Simulation summary

Q: What does PBE give for V(As)^{0} (site 1 of 4) in ordered AlP0.2As0.8 (space group Cm) (30-atom supercell) (remark: doubtful)?
A: The total magnetization of the cell is 0.333 Bohr magnetons and the highest spin magnetic moment among all atomic sites is 0.025 Bohr magnetons.

Q: What does PBE give for Ta substituting for Mo in wulfenite (PbMoO4) (space group I41/a) (1 in 4) (remark: doubtful: the moment doesn't fit the electron count, so bands are partly filled on this k-mesh)?
A: The total magnetization of the cell is 0.511 Bohr magnetons and the highest spin magnetic moment among all atomic sites is 0.049 Bohr magnetons.

Task: estimate the r²SCAN result for Y(Hf) in HfSiC2 (space group R3m) (biaxially strained by +2.25% in the ordered crystal's own (0001) plane, 1 out of 7) (remark: doubtful).
Answer: total magnetization of the cell 0.999 Bohr magnetons

Task: estimate the PBEsol result for a neutral Cr vacancy in Cr2O3 (space group R-3c) (40-atom cell).
Answer: total magnetization of the cell 0.001 Bohr magnetons and highest spin magnetic moment among all atomic sites 2.589 Bohr magnetons

Task: estimate the PBEsol result for Li(Ni) in NiO (space group R-3m) (1 in every 14 substituted).
Answer: total magnetization of the cell 1.001 Bohr magnetons and highest spin magnetic moment among all atomic sites 1.256 Bohr magnetons

Task: estimate the HSE06 result for Cu substituting for Cd (site 2 of 3) in HgCdS2 (space group Cm) (1 in 9).
Answer: total magnetization of the cell 1 Bohr magnetons and highest spin magnetic moment among all atomic sites 0.427 Bohr magnetons

Q: What does PBE give for V(N)^{0} (site 2 of 2) in β-Ge3N4 (28-atom supercell) (remark: doubtful)?
A: The total magnetization of the cell is 0.465 Bohr magnetons and the highest spin magnetic moment among all atomic sites is 0.022 Bohr magnetons.

Task: estimate the LAK result for Cd(Y) (site 1 of 2) in InY3N4 (space group R-3m) (1 in every 12 substituted).
Answer: total magnetization of the cell 1 Bohr magnetons and highest spin magnetic moment among all atomic sites 0.106 Bohr magnetons

Q: What does PBE give for Sr(La) in LuLaO2S (space group P3m1) (biaxially strained by +1.5% in the ordered crystal's own (0001) plane, 1 out of 7)?
A: The total magnetization of the cell is 0.999 Bohr magnetons and the highest spin magnetic moment among all atomic sites is 0.148 Bohr magnetons.

Task: estimate the PBEsol result for In(Sn) in gamma-SnF2 (space group P4_12_12) (x_In = 25%).
Answer: total magnetization of the cell 1 Bohr magnetons and highest spin magnetic moment among all atomic sites 0.426 Bohr magnetons

Q: What does WC give for F(O) (site 4 of 4) in ordered Hf0.5Zr0.5O2 (space group Pc) (x_F = 12.5%) (remark: doubtful)?
A: The total magnetization of the cell is 0.216 Bohr magnetons and the highest spin magnetic moment among all atomic sites is 0.050 Bohr magnetons.

Q: What does PBE give for V(As)^{0} (site 1 of 3) in ordered AlP0.4As0.6 (space group Cm) (30-atom supercell)?
A: The total magnetization of the cell is 0.993 Bohr magnetons and the highest spin magnetic moment among all atomic sites is 0.052 Bohr magnetons.

Task: estimate the AM05 result for As substituting for Se in Cd3BeS3Se (space group R3m) (1 in 4) (remark: doubtful: the moment doesn't fit the electron count, so bands are partly filled on this k-mesh).
Answer: total magnetization of the cell 0.821 Bohr magnetons and highest spin magnetic moment among all atomic sites 0.182 Bohr magnetons

Q: What does PBE give for Sb(Mo) (site 2 of 4) in ordered MoSe1.25S0.75 (space group Cm) (1 in every 8 substituted)?
A: The total magnetization of the cell is 1 Bohr magnetons and the highest spin magnetic moment among all atomic sites is 0.349 Bohr magnetons.

Q: What does LDA give for V(In)^{0} in InCuGeSe4 (space group I-4) (35-atom supercell) (remark: doubtful: the moment doesn't fit the electron count, so bands are partly filled on this k-mesh)?
A: The total magnetization of the cell is 1.806 Bohr magnetons and the highest spin magnetic moment among all atomic sites is 0.215 Bohr magnetons.

Q: What does r²SCAN give for Sn(Ta) in TaLaBa2O6 (space group R-3) (1 in every 4 substituted)?
A: The total magnetization of the cell is 1 Bohr magnetons and the highest spin magnetic moment among all atomic sites is 0.114 Bohr magnetons.